Within optB88-vdW//rev-vdW-DF2, the reaction Mo((CH3)3CN)2(N(CH3)2)2* → Mo((CH3)3CN)2(CH3NCH2)(N(CH3)2)* + H* on Mo(110) precovered with 24.0 B per nm² (1.75 nm² cell) (remark: the same calculation in rev-vdW-DF2 missed its lab check on clean surfaces' barriers; the barrier may be too high, as the path starts above the reactants' lowest state; the search may have missed a lower arrangement of the layer; it binds differently on the clean surface; the clean surface's cell may differ in width) is found to have a coverage-induced shift of the transition-state energy from its clean-surface value, both relative to the gas phase of 1.88 eV.
Within RPBE//rev-vdW-DF2, the reaction Ru(cymene)(tmm)* + O* → Ru(cymene)* + CH2C(CH2)CH2O* on Ru(0001) precovered with 7.5 O per nm² (1.59 nm² cell, cymene: p-cymene, tmm: trimethylenemethane) (remark: the clean surface's value is doubtful; only an estimate, as no saddle converged; the clean surface's cell may differ in width) is found to have a coverage-induced shift of the transition-state energy from its clean-surface value, both relative to the gas phase of 0.99 eV.